Crystal; Case; Theory; Remark; no. of itinerant holes per dopant atom
P-4m2 phase of InAlP₂ with cadmium substituted for 3.12% of its aluminum atoms (3.4×10²⁰ dopants per cm³); ordered alloy phase, periodic dopants in the neutral charge state, undoped r2SCAN lattice vectors, spin-orbit effects omitted; r2SCAN; not checked against measurements; 1